Computed values

amorphous InGaZnO<sub>4</sub> with a low mass density of 4.75 g cm⁻³, Ga atom (bonded to 4 O at 1.81 to 1.86 Å), non-defective cell, melt-quench realization 5
functional: DFT-r2SCAN
remark: such values missed their lab check; a learned potential made the glass
C_Q(⁷¹Ga): 14.7 MHz
asymmetry parameter η of the electric field gradient tensor: 0.39